Calculated properties

PET-OMAD-S (machine-learned potential) run on cubic LaIn₃ intermetallic (Pm-3m, #221), (111) facet, 10.8 Å film finished: surface energy γ = 0.64 J m-2
PBE+D3(BJ) run on PtTe (R-3m), sheet, 2 layers finished: cleaving energy = 0.97 J m-2
rev-vdW-DF2 run on wurtzite zinc monoselenide (remark: doubtful: it includes the strain energy of another functional's geometry) finished: formation energy from the elements = -0.65 eV per atom; vs experiment: ZnSe (F-43m): formation enthalpy = -38 kcal/mol (298 K)
GGA-PBE run on ThCr2Si2-type Ir₂YSi₂, Sn-on-Si substitution, 1 in 10 finished: average DOS within approximately ±0.4 eV of the Fermi level = 0.325 states/eV per atom
GGA-PBE run on Mg2CdZnO4 (P3m1), (11-20) surface, 8.4 Å film finished: surface energy γ = 0.92 J m-2
GGA-PBEsol run on hexagonal La₂Al₂I (lanthanum aluminum iodide) (P6₃/mmc, #194) finished: average DOS within approximately ±0.4 eV of the Fermi level = 0.495 states/eV per atom
SevenNet-l3i5 (machine-learned potential) run on K2Mg2SbAs (Imma) finished: G_H = 11.97 GPa, VRH-averaged elastic modulus E = 30.62 GPa, Γ-point frequency of the computational cell's topmost phonon branch = 230.3 1/cm, formation energy referenced to the P4/nmm phases of KMgAs and KMgSb = 10.18 meV per atom, Poisson's ratio ν_H in the Hill approximation = 0.279, isotropic aggregate V_P = 3.643 km s⁻¹
DFT-LDA run on β-elemental tin(110) slab (I4₁/amd, #141), 8.4 Å film finished: E_vac − E_F = 4.60 eV; vs experiment: Sn (β (white), I41/amd): work function = 4.42 eV (photoelectric)
r2SCAN meta-GGA run on hcp Al (P63/mmc), (10-10) surface, 7.4 Å film (remark: doubtful) finished: average DOS within approximately ±0.2 eV of the Fermi level = 0.384 states/eV per atom
GGA-PBEsol run on Nb4CN4 (I4/m) finished: volume per atom = 11.3 A^3/atom
GGA-PBE run on orthorhombic perovskite yttrium orthoscandate finished: lattice parameter a = 5.736 Å, b lattice parameter = 7.985 Å, lattice parameter c = 5.449 Å, density = 4.840 g cm⁻³, average distance from each atom to its closest neighbor = 2.129 Å, minimum interatomic distance = 2.089 Å; vs experiment: density = 4.931 g/cm³ (perovskite, from unit-cell volume)
r2SCAN meta-GGA run on trigonal FeAl₂F₉ (iron aluminum fluoride) (P-3m1, #164) finished: calculated maximum gap around the Fermi energy = 3.325 eV, calculated HOMO-LUMO gap = 3.069 eV
GGA-PBE run on tetragonal HfZrTi₂N₄ (hafnium zirconium titanium nitride) (I-4m2, #119), neutral Ti-site vacancy (site 1 of 2), 32-atom cell finished: average outward displacement of the defect's nearest neighbors = 0.095 Å, greatest distance moved by any host atom = 0.102 Å
GGA-PBEsol run on rhombohedral MgSnAs₂ (magnesium tin arsenide) (R3m, #160), (11-20) facet, 4.3 Å film finished: average distance from each atom to its closest neighbor = 2.530 Å, slab thickness between the outermost nuclei = 3.004 Å, minimum interatomic distance = 2.504 Å
r2SCAN+rVV10 run on Janus SnSSe, sheet, 2 layers (remark: doubtful) finished: E_vac − E_VBM = 6.70 eV
vdW-DF run on monoclinic NiRuGeSi(100) slab (P2₁, #4), 9.4 Å film finished: E_vac − E_F = 4.19 eV